## orthorhombic F3O3TcZn (Pmn21)
r²SCAN+rVV10 results
ρ: 3.90 g/cm³
energy above the convex hull of competing phases: 38 meV/atom
E_coh: 4.39 eV atom⁻¹

## Pb3Er8Bi5Te24 (Cm)
r²SCAN+rVV10 results
shear modulus G: 14 GPa
elastic modulus (E): 38 GPa

## (211) cubic Ag3CdO4 surface (Pm-3n)
r²SCAN results
WF: 5.26 eV

## scheelite-type ScVO4 (I41/a)
r²SCAN results
total magnetic moment per atom: 0.00 Bohr magnetons per atom

## AgIO4 (I41/a)
HSE06 results
computed energy band gap: 1.72 eV
experimental value: band gap 1.69 eV (direct)

## cubic Ge8IrPt7Ti8 (F-43m)
r²SCAN results
formation energy: -0.95 eV atom⁻¹

## (011) monoclinic Pt5Si4 surface (P21/m)
r²SCAN results
WF: 5.00 eV

## triclinic AgAlCuIn2LiMg4S10 (P1)
r²SCAN's harmonic phonons, and in part a learned potential's expansion of a structure that it relaxed and DFT didn't results
zero-point renormalization of the band gap (r2SCAN phonons): -230 meV
zero-point plus thermal band-gap renormalisation at 300 K (r²SCAN phonons): -382 meV
temperature coefficient of the bandgap dE_g/dT around 300 K using r2SCAN phonons: -0.785 meV/K

## TaW3 (Fm-3m)
r²SCAN results
formation energy: -0.09 eV atom⁻¹

## monoclinic Cu3PSSe3 (Cm)
HSE06 results
computed minimum direct band gap: 1.26 eV
computed Eg (with SOC): 1.10 eV

## Bi2In13Se21 (P-3)
r²SCAN+rVV10 results
average volume per atom: 26.0 A^3/atom

## Ca8MgCd3As4Te6 (P3m1)
HSE06 results
computed energy band gap: 1.48 eV